Calculated properties

Task: estimate the HSE06 on r²SCAN geometries (VASP) result for As_Si at the (111) intrinsic stacking fault in SiC (F-43m, #216) (charge +1, relative to its site in the bulk on the polar fault's lower-energy side) (remark: not checked against measurements; uncertain by about 0.01 eV from the potential step across the fault).
Answer: site energy ΔE in a hexagonal (h) stacking environment, 0.3 Å from the centre of the planar defect towards the cation-terminated face 0.142 eV, site energy at 2.2 Å from the fault center toward the anion face (hexagonal stacking) 0.236 eV and relative energy of the site with local cubic stacking 2.8 Å from the fault midplane on the cation-face side 0.029 eV

Q: What does r²SCAN (VASP) give for As_Ge at the (111) intrinsic stacking fault in Ge (Fd-3m, #227) (charge 0, with its carrier, as in a heavily doped crystal, relative to its site in the bulk) (remark: not checked against measurements)?
A: The site energy ΔE in a hexagonal (ABA) stacking environment, 0.4 Å from the central plane of the planar defect is -0.052 eV, the site energy ΔE in a hexagonal (ABA) stacking environment, 2.9 Å from the central plane of the planar defect is -0.029 eV, the E_seg (cubic stacking, 3.7 Å from the fault midplane) is -0.037 eV and the E_seg (cubic stacking, 10.3 Å from the fault midplane) is -0.005 eV.